DFT results

1. subsurface Cl_i in IrSi(011) (Si termination), axis convention b < a < c, θ(Cl) = 1.3 nm⁻², preferred site between 2.15 and 4.3 Å deep: rev-vdW-DF2 (remark: a whole plane shifted sideways, so it may depend on the slab's size; metastable, as a structure with a displaced host atom lies lower) height of Cl above the clean surface's top atoms -4.07 Å, distance from Cl to the nearest Si 2.18 Å, distance from Cl to the nearest Ir 2.26 Å, Bader charge of Cl -0.59 e
2. transition state for diffusion of Cl into the Si-terminated C49-TiSi2(021) surface, axes a < c < b, 1.2 Cl atoms/nm², between its most stable site up to 2.37 Å deep and that 2.37 to 4.73 Å deep: rev-vdW-DF2 (remark: the real surface would probably be partly covered by its own adatoms; the saddle leads to a state with a displaced host atom) height of Cl above the clean surface's top atoms -4.67 Å, distance from Cl to the nearest Si 2.14 Å, distance from Cl to the nearest Ti 2.22 Å, Bader charge of Cl -1.03 e